B3LYP-D4/C-PCM run on first intermediate in the aqueous cleavage of the B-O bond of BF2-OSi(OH)3 (a cluster model of borosilicate glass) by two HF, 3 further explicit waters, etchant at 1 mol/L, its parts already together, associative path; at this point: adduct finished: B(central)–O(leaving) bond length = 1.428 Å
r²SCAN molecular dynamics run on amorphous HfO2 with 6.7 OH per nm², then modified (added HCl: 0.8 per nm²), recoil ejection of Cl from the surface, outward normal impulse on the chlorine atom, bound to 1 surface hafnium atom and recessed 1.27 Å from the highest atom, recoil energy 6.928 eV, one trajectory in a 1.19 nm² cell at 0 K (remark: a learned potential made the glass) finished: E_⊥(Cl) at t = 67.2 fs = 3.57 eV